Computed values

- monoclinic ZrSnS4 (P2/m, no. 10), freestanding sheet, 1L nanosheet: PET-OMat-S (machine-learned potential) (remark: doubtful: it includes the strain energy of another functional's geometry) formation energy -0.91 eV atom⁻¹
- monoclinic Sn2Ge2SeS2Te (Pm, no. 6): DFT-LDA (remark: doubtful: the gap is so narrow that the bands may be inverted) average electron effective mass 0.58 mₑ